| Formula | Case | Method | Remark | Result |
|---|---|---|---|---|
| amorphous InGaZnO4 with a low mass density of 5.24 g cm⁻³ | O atom (bonded to 1 In, 1 Ga and 1 Zn at 1.87 to 2.07 Å), non-defective cell, melt-quench realization 1 | r2SCAN | such values missed their lab check; a learned potential made the glass; the sign means little, as η is near 1 | ¹⁷O QCC (C_Q) -4.39 MHz; η (EFG) 0.94 |
| amorphous In-Ga-Zn oxide (In:Ga:Zn = 2:1:1) | O atom (bonded to 1 In and 2 Zn at 1.89 to 2.07 Å), defect-free, quenched sample 7 | r2SCAN | such values missed their lab check; a learned potential made the glass | ¹⁷O QCC (C_Q) 2.76 MHz; η (EFG) 0.74 |
| amorphous indium gallium oxide with an atomic In:Ga ratio of 3:1 | O atom (bonded to 2 In and 1 Ga; 3.70 Å from the defect) at interstitial H (charge +1; as a hydroxyl; nearest metals Ga at 2.3 Å, In at 2.6 Å, In at 2.8 Å, In at 3.0 Å and In at 3.0 Å) | r2SCAN | such values missed their lab check; a learned potential made the glass | ¹⁷O QCC (C_Q) 4.48 MHz; η (EFG) 0.66 |
| amorphous In-Zn oxide (In:Zn = 1:1) | O atom (bonded to 1 In and 3 Zn; 3.27 Å from the defect) at an O vacancy (charge 0; the missing O was bonded to 1 In and 3 Zn; nearest metals Zn at 1.4 Å, Zn at 1.8 Å, Zn at 1.9 Å, In at 2.3 Å and Zn at 3.0 Å) | HSE06 on r2SCAN geometries | such values missed their lab check; a learned potential made the glass | ¹⁷O QCC (C_Q) -2.39 MHz |
| amorphous 4:2:3 indium-gallium-zinc oxide | O atom (bonded to 3 In; 3.11 Å from the defect) at an O vacancy holding one H (charge -1; as H on metal; the missing O was bonded to 1 In, 1 Ga and 1 Zn; nearest metals Zn at 1.8 Å, In at 1.8 Å, In at 2.8 Å, In at 2.9 Å and Ga at 3.1 Å) | r2SCAN | such values missed their lab check; a learned potential made the glass; metals trap two of the electrons, and in HSE06 such forms are almost never as stable as charge +1 | ¹⁷O QCC (C_Q) 3.56 MHz; η (EFG) 0.34 |
| amorphous 1:3:2 indium-gallium-zinc oxide | O atom (bonded to 3 Ga; 2.62 Å from the defect) at an O vacancy holding one H (charge +1; as H on metal; the missing O was bonded to 3 Ga; nearest metals Ga at 1.7 Å, Ga at 2.0 Å, Ga at 2.2 Å, Ga at 3.5 Å and Ga at 3.5 Å) | r2SCAN | such values missed their lab check; a learned potential made the glass | ¹⁷O QCC (C_Q) 4.66 MHz; η (EFG) 0.64 |
| amorphous indium zinc oxide with an atomic In:Zn ratio of 1:2 | O atom (bonded to 4 Zn; 3.45 Å from the defect) at interstitial H (charge -1; as H on metal; nearest metals Zn at 1.7 Å, Zn at 1.8 Å, In at 2.1 Å, Zn at 3.1 Å and Zn at 3.7 Å) | HSE06 on r2SCAN geometries | such values missed their lab check; a learned potential made the glass; usually not the lowest form at this charge | ¹⁷O QCC (C_Q) 2.69 MHz |
| amorphous In2O3 | O atom (bonded to 3 In; 3.62 Å from the defect) at an O vacancy holding one H (charge -1; as H on metal; the missing O was bonded to 3 In; nearest metals In at 1.8 Å, In at 1.9 Å, In at 2.2 Å, In at 3.5 Å and In at 3.5 Å) | r2SCAN | such values missed their lab check; a learned potential made the glass; it may ionize in a larger cell; metals trap two of the electrons, and in HSE06 such forms are almost never as stable as charge +1; the sign means little, as η is near 1 | ¹⁷O QCC (C_Q) 4.10 MHz; η (EFG) 0.97 |
| amorphous indium zinc oxide with an atomic In:Zn ratio of 1:3 | O atom (bonded to 3 In; to 4 In without the defect; 2.74 Å from the defect) at an O vacancy holding two H (charge 0; as two H on metals; the missing O was bonded to 2 In and 2 Zn; nearest metals Zn at 1.9 Å, Zn at 2.3 Å, In at 2.4 Å, In at 2.6 Å and Zn at 2.7 Å) | HSE06 on r2SCAN geometries | such values missed their lab check; a learned potential made the glass; includes a lasting rearrangement of the glass | ¹⁷O QCC (C_Q) -4.51 MHz |
| amorphous gallium zinc oxide with an atomic Ga:Zn ratio of 1:1 | O atom (bonded to 2 Ga and 1 Zn; 1.76 Å from the defect) at interstitial H (charge -1; as a hydroxyl; nearest metals Ga at 2.4 Å, Ga at 2.5 Å, Zn at 2.5 Å, Ga at 2.7 Å and Ga at 2.9 Å) | r2SCAN | such values missed their lab check; a learned potential made the glass; metals trap two of the electrons, and in HSE06 such forms are almost never as stable as charge +1; includes a lasting rearrangement of the glass | ¹⁷O QCC (C_Q) -3.68 MHz; η (EFG) 0.86 |
| amorphous In-Ga-Zn oxide (In:Ga:Zn = 1:3:6) | O atom (bonded to 1 In, 1 Ga and 2 Zn; 2.42 Å from the defect) at interstitial H (charge -1; as H on metal; nearest metals Zn at 1.6 Å, Zn at 1.7 Å, Ga at 2.3 Å, Zn at 2.8 Å and In at 3.1 Å) | HSE06 on r2SCAN geometries | such values missed their lab check; a learned potential made the glass; usually not the lowest form at this charge | ¹⁷O QCC (C_Q) -2.78 MHz |
| amorphous 3:1:2 indium-gallium-zinc oxide | O atom (bonded to 2 In, 1 Ga and 1 Zn at 1.92 to 2.12 Å), non-defective cell, melt-quench realization 7 | r2SCAN | such values missed their lab check; a learned potential made the glass | ¹⁷O QCC (C_Q) -1.04 MHz; η (EFG) 0.61 |
| amorphous 1:1:4 indium-gallium-zinc oxide | O atom (bonded to 1 In, 1 Ga and 2 Zn at 1.81 to 2.44 Å), non-defective cell, melt-quench realization 3 | r2SCAN | such values missed their lab check; a learned potential made the glass | ¹⁷O QCC (C_Q) 3.75 MHz; η (EFG) 0.50 |
| Ga2O3 (amorphous) | O atom (bonded to 3 Ga; 2.46 Å from the defect) at an O vacancy (charge +2; the missing O was bonded to 3 Ga; nearest metals Ga at 2.1 Å, Ga at 2.4 Å, Ga at 3.0 Å, Ga at 3.2 Å and Ga at 3.5 Å) | LAK on r2SCAN geometries | such values missed their lab check; a learned potential made the glass; the structure isn't a minimum in HSE06; includes a lasting rearrangement of the glass | ¹⁷O QCC (C_Q) 4.17 MHz |
| amorphous In-Ga oxide (In:Ga = 2:1) | O atom (bonded to 1 In and 2 Ga; to 2 In and 2 Ga without the defect; 2.98 Å from the defect) at interstitial H (charge -1; as H on metal; nearest metals Ga at 1.5 Å, Ga at 2.6 Å, Ga at 2.9 Å, In at 2.9 Å and In at 3.3 Å) | r2SCAN | such values missed their lab check; a learned potential made the glass; usually not the lowest form at this charge; includes a lasting rearrangement of the glass | ¹⁷O QCC (C_Q) -3.81 MHz; η (EFG) 0.86 |
| amorphous gallium zinc oxide with an atomic Ga:Zn ratio of 1:5 | O atom (bonded to 1 Ga and 2 Zn at 1.81 to 1.96 Å), non-defective cell, melt-quench realization 2 | r2SCAN with semicore states | such values missed their lab check; a learned potential made the glass | ¹⁷O QCC (C_Q) 4.93 MHz |
| amorphous 4:1:1 indium-gallium-zinc oxide | O atom (bonded to 3 In and 1 Ga at 2.00 to 2.21 Å), non-defective cell, melt-quench realization 3 | LAK on r2SCAN geometries | such values missed their lab check; a learned potential made the glass | ¹⁷O QCC (C_Q) 2.50 MHz |
| amorphous 2:1:3 indium-gallium-zinc oxide | O atom (bonded to 1 In and 3 Zn at 1.95 to 2.27 Å), non-defective cell, melt-quench realization 1 | HSE06 on r2SCAN geometries | such values missed their lab check; a learned potential made the glass | ¹⁷O QCC (C_Q) 5.18 MHz |
| amorphous 3:1:1 indium-gallium-zinc oxide | O atom (bonded to 1 In and 3 Zn at 1.98 to 2.17 Å), non-defective cell, melt-quench realization 4 | HSE06 on r2SCAN geometries | such values missed their lab check; a learned potential made the glass | ¹⁷O QCC (C_Q) 2.32 MHz |
| amorphous 3:2:1 indium-gallium-zinc oxide | O atom (bonded to 2 In and 1 Zn; 2.72 Å from the defect) at an O vacancy (charge +2; the missing O was bonded to 3 In and 1 Ga; nearest metals Ga at 2.1 Å, In at 2.3 Å, In at 2.4 Å, In at 2.8 Å and Zn at 2.9 Å) | r2SCAN | such values missed their lab check; a learned potential made the glass; includes a lasting rearrangement of the glass | ¹⁷O QCC (C_Q) 5.55 MHz; η (EFG) 0.30 |
| amorphous 2:1:2 indium-gallium-zinc oxide | O atom (bonded to 2 In, 1 Ga and 1 Zn at 1.86 to 2.38 Å), non-defective cell, melt-quench realization 1 | LAK on r2SCAN geometries | such values missed their lab check; a learned potential made the glass; the sign means little, as η is near 1 | ¹⁷O QCC (C_Q) 2.28 MHz |
| amorphous In-Ga-Zn oxide (In:Ga:Zn = 1:2:1) | O atom (bonded to 1 In and 2 Ga at 1.85 to 2.28 Å), defect-free, quenched sample 3 | LAK on r2SCAN geometries | such values missed their lab check; a learned potential made the glass | ¹⁷O QCC (C_Q) -2.88 MHz |
| amorphous 2:2:1 indium-gallium-zinc oxide | O atom (bonded to 4 In; 3.00 Å from the defect) at interstitial H (charge -1; as H on metal; nearest metals Ga at 1.6 Å, In at 2.7 Å, Zn at 2.8 Å, In at 3.1 Å and Ga at 3.5 Å) | LAK on r2SCAN geometries | such values missed their lab check; a learned potential made the glass; usually not the lowest form at this charge; includes a lasting rearrangement of the glass | ¹⁷O QCC (C_Q) -2.03 MHz |
| amorphous In-Ga-Zn oxide (In:Ga:Zn = 5:1:3) | O atom (bonded to 2 In and 1 Zn; 3.96 Å from the defect) at interstitial H (charge -1; as H on metal; nearest metals In at 2.0 Å, In at 2.0 Å, Zn at 2.4 Å, Zn at 2.8 Å and In at 3.6 Å) | r2SCAN | such values missed their lab check; a learned potential made the glass; usually not the lowest form at this charge | ¹⁷O QCC (C_Q) 4.46 MHz; η (EFG) 0.50 |